Simulation summary

Within a mean-field microkinetic model on rev-vdW-DF2 (worse than guessing on published processes), the Mo5Si3 film grown by thermal ALD from sequential Mo(C6H6)2 and SiH3CH3 exposures, in that order, on Si-terminated Mo5Si3(110) (doses: 10 Pa for 2 s then 100 Pa for 10 s, with 5 s purges) (remark: this model missed its lab check; the model has no sink for the precursor's carbon, so any that stays limits growth; no growth of Mo5Si3, with solid C favoured; that may be false, as this functional puts deposition too far uphill; the lack of growth may be false, as a ligand can't leave in the model) is found to have a net Mo atom uptake per ALD cycle at 100 °C of 0.00 atoms/nm², a net Si atom uptake per ALD cycle at 100 °C of 0.00 atoms/nm², a net Mo atom uptake per ALD cycle at 200 °C of 0.00 atoms/nm² and a net Si atom uptake per ALD cycle at 200 °C of 0.0072 atoms/nm².
Within a mean-field microkinetic model on rev-vdW-DF2 (worse than guessing on published processes), MoO2Br2/SiH4 thermal ALD of MoSi2 (MoO2Br2 dosed first) on Si-terminated t-MoSi2(112) (t = tetragonal) (doses: 10 Pa for 2 s then 100 Pa for 10 s, with 5 s purges) (remark: this model missed its lab check; some by-products' volatility is assumed; saturation is unsure, as dense layers rebuild the surface; no growth of MoSi2, with solid SiO2 favoured; that may be false, as this functional puts deposition too far uphill) is found to have a net Mo atom uptake per ALD cycle at 200 °C of 0.0057 atoms/nm², a net Si atom uptake per ALD cycle at 200 °C of 0.011 atoms/nm², a net Mo atom uptake per ALD cycle at 300 °C of 0.00 atoms/nm² and a net Si atom uptake per ALD cycle at 300 °C of 0.00 atoms/nm².
Within a mean-field microkinetic model on rev-vdW-DF2 (worse than guessing on published processes), thermal ALD of molybdenum by successive exposures of Mo(111) to cyclopentadienylmolybdenum dicarbonyl nitrosyl, O3 and H2 (doses: 10 Pa for 2 s then 100 Pa for 10 s then 100 Pa for 10 s, with 5 s purges) (remark: this model missed its lab check; the precursor already loosens a ligand as it lands; the model has no sink for the precursor's carbon, so any that stays limits growth; saturation is unsure, as dense layers rebuild the surface; no growth of Mo, with solid MoO2 favoured; that may be false, as this functional puts deposition too far uphill) is found to have a net Mo atom uptake per ALD cycle at 100 °C of 0.00 atoms/nm² and a net Mo atom uptake per ALD cycle at 200 °C of 0.00 atoms/nm².